Calculated properties

Q: What does PET-OMAD-S (machine-learned potential) give for GaAl2NP2 (space group #44)?
A: The bulk modulus K is 100 GPa.